[r²SCAN on HSE06 geometries] wurtzite AlN [P63mc], Pt on Al's site, charge +1, spin 1, about C3v symmetry: net spin on all the Al atoms = 0.10 electrons, net spin on all the N atoms = 1.02 electrons, net spin on all the Pt atoms = 0.88 electrons
[PBEsol on HSE06 geometries] sapphire (aluminium oxide), Tc substituting for Al, 0 charge state, S = 1, near-C1 symmetry: net spin on all the Al atoms = 0.04 electrons, net spin on all the O atoms = 0.40 electrons, net spin on all the Tc atoms = 1.55 electrons